Task: estimate the r²SCAN result for NiWO4 (P2/c) (-1.5% biaxial strain in the (001) plane).
Answer: electron band mass 0.94 mₑ

Task: estimate the PBEsol result for cubic perovskite BaO₃Ti (ε_biax = +1% in the (001) plane).
Answer: electron band mass 0.59 mₑ
In experiments on unstrained BaO3Ti (P4mm), the electron mass is 6.5 m_e.

Q: What does r²SCAN+rVV10 give for Ca₂O₆TiZr (Amm2, no. 38)?
A: The electron band mass is 1.09 mₑ.

Q: What does LDA give for HfSi2C3 (P3m1)?
A: The electron band mass is 0.69 mₑ.

Q: What does optB88-vdW give for O₆Sr₂WZn (P2₁/c, no. 14) (-1.5% strain applied along the [010] axis) (remark: doubtful)?
A: The electron band mass is 2.03 mₑ.

Task: estimate the GLLB-SC result for N₄PbSi₂ (Imma, no. 74).
Answer: electron band mass 0.28 mₑ

Task: estimate the r²SCAN result for GeTe (P63/mmc) (on the lattice of SnTe).
Answer: electron band mass 0.12 mₑ

Task: estimate the r²SCAN result for LaLu5Al2O12 (Cm).
Answer: electron band mass 0.41 mₑ

Q: What does LDA give for GeO₈SiZr₂ (C2/m, no. 12)?
A: The electron band mass is 0.45 mₑ.

Q: What does PBE give for NbO₁₀Ta₂V (Pm, no. 6) (remark: doubtful)?
A: The electron band mass is 1.98 mₑ.

Q: What does PBEsol give for GeSi5 (C2/m) (remark: doubtful: the gap is so narrow that the bands may be inverted)?
A: The electron band mass is 0.28 mₑ.

Task: estimate the r²SCAN result for Al₃GaN₄ (P4̄3m, no. 215).
Answer: electron band mass 0.45 mₑ